DFT results

r2SCAN meta-GGA run on Lu2W3O12 [Pbcn] finished: calculated band gap = 5.12 eV
r2SCAN meta-GGA run on TaCo4Rh [F-43m] finished: calculated band gap = 0.00 eV